compound & symmetry & theory & result \\
\hline
Ba8La & I4/mmm & r2SCAN & mean Bader charge on barium atoms 0.19 e; mean Bader charge on lanthanum atoms -1.53 e \\
Cr$_3$Na$_3$S$_8$Ti & No. 166 & r2SCAN & net magnetic moment μ 0.00 μB/atom \\